First-principles data

Task: estimate the r²SCAN+rVV10 result for GaAs(110) [F-43m]/BeTe(110) [F-43m].
Answer: work of separation 1.41 J/m², shortest distance across 2.22 Å and interface dipole 0.10 eV

Task: estimate the HSE06 + spin-orbit coupling result for the Si0.15625Ge0.84375/Si0.28125Ge0.71875 interface, (001) orientation, at the in-plane lattice constant of Ge.
Answer: electron barrier from the first layer into the second -0.141 eV, hole barrier from the first layer into the second 0.072 eV, calculated first layer's gap 0.844 eV and calculated second layer's gap 0.774 eV

Q: What does DFT-r2SCAN give for Pt(311)/GaN(10-10) interface with In on the Ga site (areal density 2.02 × 10¹⁴ cm⁻²) (remark: an idealized interface; this method failed its lab check on Si and Ge)?
A: The electron barrier is 1.55 eV and the hole barrier is 0.81 eV.

Task: estimate the r²SCAN+rVV10 with HSE06 band edges result for the PbS(110) [Fm-3m]/HfSiO4(100) [I41/amd] heterojunction.
Answer: valence offset (film less substrate) 3.61 eV